First-principles data

## MnVRh10 in Imm2, No. 44
SevenNet-0 (machine-learned potential) results
remark: not the ground state
bulk modulus: 216 GPa

## ordered Hf0.5Zr0.5O2 in I4_1/a, No. 88, biaxial ε∥ = +0.5%, (001) plane
DFT (PBEsol) results
remark: without LO-TO splitting
highest zone-center phonon: 691 cm⁻¹